DFT results

With transition-state theory on r²SCAN+rVV10, we obtain for RuO4 adsorbed on a full inhibitor layer of butanal (bound by butanal → C4H7O* + ½ H2; 5.6 per nm²) on clean (100)-oriented TiN surface (A = 1.78 nm² per cell) (remark: not checked against measurements; each molecule is taken to wait as the bound ion; the adsorbed precursor is ionized, so this holds only at about one per cell; with estimated vibrations) an Arrhenius activation energy for molecular desorption (250 °C) of 0.95 eV, a log10 of the desorption prefactor of the molecularly adsorbed species in s⁻¹ at 250 °C of 15.4, a log10 of the rate coefficient for molecular desorption in s⁻¹ at 150 °C of 4.1, a log10 of the rate coefficient for molecular desorption in s⁻¹ at 250 °C of 6.3 and a log10 of the rate coefficient for molecular desorption in s⁻¹ at 350 °C of 7.7.
With transition-state theory on r²SCAN+rVV10, we obtain for bis(cyclopentadienyl)ruthenium adsorbed on a full inhibitor layer of acetylacetone (enol) (bound by Hacac + NH2* → C5H7O2* + NH3; 3.4 per nm²), less one molecule per cell, on amorphous Si3N4 surface with 4.3 NH2 nm⁻² and 4.3 NH nm⁻² (A = 1.16 nm² per cell) (remark: not checked against measurements; one patch of a glass that a learned potential made; the slab has a lower form; with estimated vibrations) an Arrhenius activation energy for molecular desorption (250 °C) of 0.63 eV, a log10 of the desorption prefactor of the molecularly adsorbed species in s⁻¹ at 250 °C of 16.3, a log10 of the rate coefficient for molecular desorption in s⁻¹ at 150 °C of 8.8, a log10 of the rate coefficient for molecular desorption in s⁻¹ at 250 °C of 10.3 and a log10 of the rate coefficient for molecular desorption in s⁻¹ at 350 °C of 11.2.